DFT results

compound & space group & functional & result \\
\hline
Ti2CdN & R-3m, #166 & r2SCAN & theoretical density 6.46 g/cm3; decomposition energy (negative if stable) 21 meV/atom; energy of cohesion 4.89 eV atom⁻¹; electronic DOS g(E_F) 0.43 per eV per atom \\
CsCuTiSeS2 & C2221 & r2SCAN+rVV10 & G-modulus 13 GPa; E-modulus 33 GPa \\
(001) Sr2Fe3CuAs4 surface & P42/mcm, #132 & r2SCAN & work function Φ 1.29 eV \\
Hf2Nb2C3As2 & R-3m & r2SCAN & computed band gap 0.00 eV \\